DFT results

| Compound | Space group | Case | Theory | Remark | Result |
|---|---|---|---|---|---|
| TaB2F8 | C2/m | - | HSE06+D3(BJ) | - | computed band gap 0.00 eV |
| PtNiMo₂Ti₈ | I4/mmm | -0.75% biaxial strain parallel to (100) | hybrid DFT (HSE06) | - | density of states within about 0.4 eV of the Fermi level 0.977 states/eV per atom; energy relative to the unstrained cell 1.365 meV/atom; mean in-plane stress, positive in tension -1.575 GPa |
| Al₄HgAs₄Se | R3m | - | LAK | doubtful: it includes the strain energy of another functional's geometry | formation energy -0.48 eV per atom |
| W₅Ta₄ | P-3m1 | - | DFT-PBEsol | - | formation energy -0.11 eV per atom |